formula	functional	remark	result
Hf2Te(100) (C2/m)/LaYO3(110) (Pnma) stack	r2SCAN+rVV10	this method failed a lab check: work of separation	work of separation 1.34 J/m²
MoTa on amorphous SiO2	r2SCAN with HSE06 band edges	a learned potential made the glass; doubtful	hole barrier 5.307 eV
BeO(0001)A (P63mc)/MoS2(0001) (R3m) stack	r2SCAN+rVV10	-	work of separation 0.38 J/m²; shortest distance across 3.02 Å; interface dipole 0.07 eV
HfPd3 in contact with AlN(0001)	DFT (r2SCAN)	-	interface energy 2.24 J/m²
P42/nmc HfO2(001) on Pna21 BiInO3(110)	r2SCAN+rVV10	-	work of separation 0.99 J/m²; shortest distance across 2.06 Å; interface dipole 1.77 eV
Ti4P3 in contact with 4H-SiC(000-1)	DFT (r2SCAN)	-	interface energy 2.03 J/m²
InP/InxAl1−xP (x = 0.6875) heterojunction grown on InP(110)	HSE06+SOC	-	electron barrier from the first layer into the second 0.275 eV; hole barrier from the first layer into the second 0.052 eV; computed first layer's gap 1.384 eV; computed second layer's gap 1.712 eV
TiAl2 on GaN(10-10)	DFT (r2SCAN)	-	interface energy 0.64 J/m²